DFT results

According to DFT-PBEsol, a (0001) slab of heazlewoodite (nickel subsulfide) (11.7-Å-thick slab) has a work function of 5.34 eV.

According to DFT-PBE, the (001) surface of FeTi2S2Se2 (C2/m) (15.7 Å film) (remark: doubtful) has a work function of 4.82 eV.